Computed values

Crystal & Space group & Case & Theory & Result \\
\hline
CaBi2Te4 & R-3m & - & r²SCAN+rVV10 & monolayer EA 4.11 eV; out-of-plane distance between a layer's outermost nuclei 11.22 angstrom; monolayer strain on release from the crystal -0.3 %; centre-to-centre layer separation in the crystal 14.23 angstrom; closest interlayer contact distance 3.96 angstrom \\
Nb3Ru5B2 & P4/mbm & (210) surface, ending in 2 B (out of Ru2B2) over Ru and, on the other side, ending in 2 Ru (out of Ru2B2) over Nb & DFT (r2SCAN) & mean surface energy γ 3.13 J m-2; directionally averaged mean tensile surface stress f 1.6 N/m \\
ScAg2In(100) & Fm-3m & terminated by 2 Ag, with ScIn beneath and, on the other side, ScIn-terminated, with 2 Ag beneath & DFT (r2SCAN) & mean surface energy γ 1.29 J m-2; directionally averaged mean tensile surface stress f 2.1 N/m \\
ZnAs & Pbca & O on As's site & DD-RSH-CAM & charge-state transition level (+1/−1) referenced to the VBM 0.38 eV; charge-state transition level (+1/−1) under the CBM 0.48 eV \\
Pb2O3 & R-3 & (0001) surface, ending in Pb over 3 O, from the bulk band edges & hybrid DFT (HSE06) & CBM depth below vacuum 2.80 eV \\
diamond-cubic Ge & Fd-3m & F_i & hybrid DFT (HSE06) & defect magnetic moment μ in the q = +1 state 0 μB; defect magnetic moment μ in the q = -1 state 0 μB \\
CuAs2O6(100) & C2/c & terminated by half a layer of Cu, with O beneath, from the bulk band edges & DFT (r2SCAN) & ionisation energy 6.31 eV \\
Sr2Cu2ZnO2S2(103) & I4/mmm & Sr-terminated, with Cu beneath, from the bulk band edges & hybrid DFT (HSE06) & ionisation energy 3.59 eV \\